Calculated properties

three-step thermal ALD of Mo on Mo(321) with Mo(PhEt)2, O₃ and H₂ dosed in that order, doses: 10 Pa for 2 s then 100 Pa for 10 s then 100 Pa for 10 s, with 5 s purges, PhEt: ethylbenzene by a mean-field microkinetic model on RPBE//rev-vdW-DF2 (worse than guessing on published processes) (remark: this model missed its lab check; every site acts as a step edge in the model; the precursor already loosens a ligand as it lands; the model has no sink for the precursor's carbon, so any that stays limits growth; saturation is unsure, as dense layers rebuild the surface; unlimited, CVD-like growth from an endless supply of gas, with solid Mo2C favoured; the precursor alone deposits more if its residues can form a compound) -> net growth per cycle (GPC) of Mo at 400 °C 110000 atoms/nm²